Simulation summary

* WC-type tantalum(III) nitride, P incorporated on the N sublattice, 1/18 substitution: r2SCAN meta-GGA lattice constant a 2.963 Å, lattice constant c 2.908 Å, mean distance from the doped site to its 6 nearest neighbours 2.343 Å, change in volume per atom 2.708 %
* Cs2WO2F4 (C2/m), S incorporated on the O sublattice, 1/8 substitution: r2SCAN meta-GGA lattice constant a 11.27 Å, lattice constant b 6.328 Å, lattice constant c 5.061 Å, mean distance from the doped site to its nearest neighbour 2.275 Å, change in volume per atom 4.723 %
* Ga5PAs2Sb2 (P1): r2SCAN meta-GGA lattice constant a 4.111 Å, lattice constant b 5.803 Å, lattice constant c 10.86 Å
* NiTa2O6 (P42/mnm), Mg substituting for Ta, 1 in 8: HSE06 hybrid DFT lattice constant a 4.670 Å, lattice constant c 9.027 Å, mean distance from the doped site to its 6 nearest neighbours 2.097 Å, change in volume per atom -3.314 %